Calculated properties

According to PBEsol, Cr1 Pb1 S2 in P4/nmm has a density of states within about 0.2 eV of the Fermi energy of 0.395 states/eV per atom, a near-E$_F$ spin polarization of -27.26 %, a largest on-site spin moment of 3.132 μB, an E$_{MCA}$/V (easy axis positive) of -0.043 MJ/m³ and an orbital magnetic moment of the most magnetic element of -0.019 μB.

According to r2SCAN, Ag1 Mn1 Te2 Tl1 in F222 (at 1.5 gigapascals) has a magnetic moment of 0.00 Bohr magnetons per atom.